Formula; Space group; System; Theory; Remark; Result
MgSr2B2S6; No. 12; -; optB88-vdW; -; calculated band gap 1.7 eV
MoNbSi4; No. 12; -; PBEsol; -; energy of formation -0.6 eV per atom
MnLiCsTe2; No. 119; (001) plane strained biaxially by -1.6%; PBEsol+DMFT; not the ground state; "largest lasting moment of a d shell in the paramagnet 4.807 μB; largest instantaneous moment of a d shell 4.827 μB"
Ru5TaSi4; No. 123; -; r2SCAN+SOC; -; volume 13 Å³ per atom
Ru3ZrSi2; No. 191; -; HSE06; -; energy of formation -0.7 eV per atom
CrAu2Pd; P4/mmm; -; r2SCAN+rVV10; -; energy of formation -0.1 eV per atom
Ga2CaTe4; No. 111; -; M06-SX; -; calculated smallest direct gap 1.538 eV
Na2SnF6; P-31m; -; PBEsol; -; bulk modulus 42 GPa
Pt10RhIr; No. 139; P = 1.5 GPa; r2SCAN; -; change in volume -0.532 %
Zn2YSbO6; No. 146; -; SevenNet-0 (machine-learned potential); -; "elastic constant C44 58.26 GPa; Poisson's ratio (Hill average) 0.324; longitudinal speed of sound in a polycrystal 6.125 km/s; transverse speed of sound in a polycrystal 3.129 km/s; elastic Debye temperature 451.6 K"
Nb2V; No. 139; -; HISS; -; lowest optical phonon at the zone centre (negative if imaginary) 133.4 cm⁻¹
tetragonal ZrOS; P4/nmm; -; r2SCAN; -; bulk modulus 180 GPa